Computed values

When monoclinic Sr2SnPbSi (Pm, No. 6) (-1.2% (010) biaxial strain) is calculated with r²SCAN, the softest optical mode frequency at q = 0 (negative if unstable) is 52.40 cm^-1.